Computed values

According to r2SCAN+rVV10, tetragonal CdIn₂Po₄ (I-4) has an occupation n_6p per Po atom of 4.4 and a band center ε_6p − E_VBM of occupied Po states of -2.16 eV.
According to r2SCAN+rVV10, triclinic C₉H₁₃ClN₂O₅ (P-1) has a conduction-band density-of-states effective mass of 8.7 m_e, a conduction band effective density of states Nc at 300 K of 6.4e+20 per cm³, a gap to the next-higher conduction band of 0.09 eV, an effective mass (holes) of 32 m_e, a mh* (DOS) of 12 m_e and an effective valence band density of states (300 K) of 1.1e+21 per cm³.